Calculated properties

With r2SCAN+rVV10 with HSE06 band edges, we obtain for V2AlC(0001)/DyCl3(021) (remark: this method failed a lab check: a barrier's change between two metals on one substrate; 4f levels left out) an electron barrier of 0.346 eV and a hole barrier of 4.44 eV.
Calculations on Fm-3m Cu(111) on F-43m CdTe(110) with r2SCAN+rVV10 yield a shortest distance across of 2.57 Å and an interface dipole of 0.536 eV.
With r2SCAN+rVV10 with HSE06 band edges, we obtain for the NaMgF3(010)/Cu2ZnSnS4(001) interface, fit 4 a valence offset (film less substrate) of -4.65 eV and a conduction offset (film less substrate) of 3.63 eV.
With r2SCAN+rVV10 with HSE06 band edges, we obtain for I4/mcm Cr5B3(112) on Pnnm Bi2O2S(011), fit 2 (remark: this method failed a lab check: a barrier's change between two metals on one substrate) an electron barrier of -0.736 eV and a hole barrier of 2.07 eV.